Task: estimate the DFT-LDA result for TaNbC2 in P-6m2 (-2.4% biaxial strain in the (0001) plane, other dimensions held).
Answer: DOS within ~0.2 eV of E_F 0.718 states/eV per atom, average electron speed at the Fermi level 3.802 10⁵ m/s, elastic strain energy 30.29 meV per atom and mean in-plane normal stress in the tension-positive convention -19.05 GPa

Q: What does GGA-PBE give for ordered Mg0.25Zn0.75S in P-43m?
A: The lattice parameter along the a axis is 5.508 Å, the crystal density is 3.465 g/cm³, the ⟨d_NN⟩ is 2.376 Å, the shortest Zn–neighbor distance in the first coordination shell is 2.367 Å and the longest center-to-vertex distance in the Zn coordination polyhedron is 2.367 Å.

Q: What does GGA-PBE give for tetragonal La2CoO4 in I4/mmm (+2% uniaxial strain along [100]) (remark: doubtful)?
A: The c is 12.78 Å and the shortest O–neighbor distance in the first coordination shell is 1.901 Å.

Task: estimate the r2SCAN meta-GGA result for Zn2InGa3O8 in R-3m.
Answer: crystal density 6.297 g/cm³, ⟨d_NN⟩ 2.004 Å, lattice parameter along the a axis 5.960 Å, c 14.98 Å and ⟨d⟩ from the Ga site to its 6 NNs 2.010 Å